compound	system	theory	length of the newly formed S-Ge bond in the product [Å]	length of the newly formed H-Ge bond in the product [Å]
otherwise H-covered Ge(001)-2×1	reaction H2S(g) → SH* + H* (dissociative adsorption) at the two atoms of one dimer (bare Ge and bare Ge), 2.56 nm² cell	r2SCAN+rVV10	2.25	1.54